DFT results

1. C12H8Br2N2O2Os (space group Pc): r2SCAN+rVV10 electron effective mass along b 2.1 m₀, electron effective mass along a direction 9° from [10$\bar{1}$] 36 m₀
2. I$_{4}$InK$_{2}$Tl (space group P2/m): r2SCAN+rVV10 electron effective mass along b 0.34 m₀, electron effective mass along a 0.34 m₀, electron effective mass perpendicular to the ab plane 1.2 m₀
3. ordered TlI$_{0.2}$Cl$_{0.8}$ (space group C2/m): r2SCAN+rVV10 m$_{e}$* (9° from [100]) 0.34 m₀, electron effective mass along b 0.35 m₀, electron effective mass at 9° from c* 0.36 m₀
4. CrS$_{6}$Ti$_{2}$Tl$_{2}$ (space group P$\bar{1}$): r2SCAN meta-GGA m$_{e}$* (6° from [100]) 0.87 m₀, electron m* at 12° relative to the c axis 2.5 m₀, electron effective mass m* along a direction tilted 9° from the reciprocal axis b* 6.3 m₀
5. MgGa2Se4 (space group I-42m): r2SCAN+rVV10 m$_{e}$* (∥ ab) 0.17 m₀, electron effective mass along c 0.21 m₀
6. CaTiO(PO4) (space group C2/c): r2SCAN+U electron effective mass along c 0.72 m₀, electron effective mass perpendicular to the bc plane 12 m₀
7. C13H11Cl2N3O3 (space group P21): r2SCAN+rVV10 electron effective mass along a 3.0 m₀, electron effective mass perpendicular to the ab plane 31 m₀
8. S$_{4}$SbTl$_{3}$ (space group P$\bar{1}$): r2SCAN+rVV10 electron effective mass along a direction 5° from [1$\bar{1}$0] 0.30 m₀, electron effective mass along a direction 26° from [110] 0.39 m₀, electron m* at 16° relative to the c axis 0.59 m₀